DFT results

beta-Ga2O3 [C2/m] | r2SCAN meta-GGA | cell parameter a 12.28 angstrom | unit-cell edge length b 3.048 angstrom | unit-cell edge length c 5.828 angstrom | ∠(a, c) of the conventional cell 103.8 ° [experimental value: a = 4.982, c = 13.433 Å (298 K, on the paper's own axes)]
anatase TiO2 [I41/amd], (100) surface, 7.5 Å film | SevenNet-0 (machine-learned potential) | surface energy per unit area 0.50 J m⁻² [experimental value: TiO2 (anatase, I41/amd): mean surface energy = 0.7 J/m²]
monoclinic ordered In0.6Al0.4P0.2As0.8 [Cm] | PET-OMat-S (machine-learned potential) | atomic volume 26.3 Å³ per atom
orthorhombic PtNiSi2(010) surface [Pmc2_1], 17.6 Å thick film | DFT (PBEsol) (remark: doubtful: it includes the strain energy of another functional's geometry) | surface energy per unit area 2.43 J m⁻²